First-principles data

## ordered YSc$_{0.5}$Ga$_{0.5}$N$_2$ (Cmmm), in the Y$_2$ScInN$_4$ lattice
PBE0 results
theoretical smallest direct gap: 2.346 eV